With DFT-PBEsol, we obtain for non-polar orthorhombic (Pbcn) HfO2 with Al on 6.25% of the cation sites, compensating vacancies on 1.56% of the O sites and uncompensated vacancies on 1.56% of the O sites (stress-free, one quasi-random Hf30Al2O62 cell) (remark: not checked against measurements) a relative energy (polar Pca2_1 phase = 0) of 72.1 meV per formula unit.

Calculations on the gas-phase reaction Se(NiPr2)2 → Se(NHiPr)(NiPr2) + propene with PBE0-D3(BJ) yield an imaginary frequency of the transition state (absolute value) of 998 cm⁻¹, a r‡(C···H), breaking of 1.698 Å, a r‡(N···C), breaking of 1.583 Å and a transition-state N-H bond length (bond being formed) of 1.138 Å.

With rev-vdW-DF2, we obtain for the reaction Cu(cod)* + O* → Cu* + cyclo[CH(O)CH2CH2CHCHCH2CH2CH]* on Cu(111) (cod: 1,5-cyclooctadiene) (remark: the saddle is only one stage's, and another may be higher; the barrier may be too low, as DFT didn't follow the whole path; DFT didn't follow the whole path) a d(Cu–C) at the transition state for the bond being cleaved of 2.60 Å, a forming C-O bond distance at the TS of 1.43 Å, a ν‡ (magnitude of the imaginary frequency, fixed slab) of 46 cm⁻¹, a net atomic Bader charges summed over the adsorbate in the transition state of -0.40 e and a ZPE correction to E_a,fwd of -0.02 eV.

With transition-state theory on optB88-vdW//r²SCAN+rVV10, we obtain for bis(cyclopentadienyl)ruthenium adsorbed on a full inhibitor layer of butanal (bound by butanal → C4H8O*; 0.9 per nm²) on amorphous Si3N4 surface with 4.3 NH2 nm⁻² and 4.3 NH nm⁻² (at a gas pressure of 10 Pa, in a 1.16 nm² simulation cell) (remark: not checked against measurements; one patch of a glass that a learned potential made; the slab has a lower form; with estimated vibrations) a log10 θ_mol,eq (fractional, non-reactive) at 250 °C of -3.0.

With r²SCAN-D4//PBE0-D3(BJ), we obtain for the gas-phase reaction Hf(NiPr2)4 → Hf(NiPr2)3 + NiPr2 (remark: not checked against measurements; the functionals disagree widely) a bond dissociation enthalpy at 298 K of 323.0 kJ mol⁻¹.

With DFT (LDA), we obtain for wurtzite GaN with Er on 25% of the cation sites (stress-free, one quasi-random Ga36Er12N48 cell) (remark: not checked against measurements) a k_t² of 8.3 %.

With r²SCAN on r²SCAN+rVV10 geometries, we obtain for a Zr atom (bonded to 4 N, and to O of the surface) of intact adsorbed Zr(NMe2)4 on silicon (100) surface (2×1) whose dimers each carry one hydrogen atom and one OH group, with all the groups on the same side of the row (coverage = 0.85/nm2) (remark: at best metastable, as a reacted form is lower) a Bader charge on Zr in the ground state of 2.37 e, an atoms-in-molecules (AIM) charge on Zr with the core vacancy present and its charge counted of 2.27 e and a Bader electrons gained by the adsorbate upon core-hole creation (overestimates the charge transfer) of 0.14.

Calculations on the point defect Ba_In in GaInO4Zn [R3m, no. 160] (Δμ_i = 0 for all elements, relative to the elemental phases) with DFT-HSE06 (remark: not checked against measurements) yield an E_form (E_F at midgap) of 0.76 eV, a q minimizing the formation energy E_f(q) at E_F = E_g/2 above the VBM of -1 e, a formation energy at the VBM for charge state 0 of 1.96 eV and a formation energy at the VBM for charge state -1 of 2.28 eV.